Computed values

## hexagonal ZnTe (P63mc), under uniaxial strain of -3% in the [0001] direction
DFT-PBEsol results
lowest optical phonon at the zone centre (negative if imaginary): 35.57 cm⁻¹